Calculated properties

CsLiPaTe4 (P21/m) by r²SCAN+rVV10 → magnitude of e²qQ/h at the Li site 0.086 MHz, highest Li NQR frequency 0.049 MHz
monoclinic Na3Ca2TeO6 (C2/m) by HSE06 → theoretical energy band gap 0.22 eV